1. initially bare amorphous HfO$_2$ surface modified by 0.8 added HCl per nm², recoil ejection of Cl from the surface, outward normal impulse on an outermost chlorine atom bound to 1 surface hafnium atom, 1.19 nm² simulation cell at 0 K: RPBE on r2SCAN geometries (remark: not checked against measurements; a learned potential made the glass) energy cost of removing a neutral chlorine atom with all atomic positions fixed 5.15 eV